First-principles data

When AlRu₂Ta in P4/mmm is calculated with r2SCAN, the unscreened free-carrier plasma energy ħω_p is 2.43 eV, the lowest unscreened intraband plasma energy over electric-field directions is 1.96 eV, the energy of the lowest plasmon mode is 18.76 eV, the onset of interband transitions is 0.45 eV, the solar absorptivity of the opaque material is 49 % and the T_vis of a 10 nm film is 18 %.